DFT results

Sb2FeGaO6 [#146] | GGA-PBEsol (remark: doubtful) | computed band gap: 0.66 eV